{"compound": "cubic BiLiRuZr", "space_group": "F-43m", "method": "HSE06 hybrid DFT", "calculated smallest direct gap [eV]": 1.807, "hole conductivity effective mass (directional harmonic mean) [m_0]": 0.570}
{"compound": "orthorhombic PtSiTi", "space_group": "Pnma", "method": "DFT (PBEsol)", "bulk modulus K [GPa]": 206}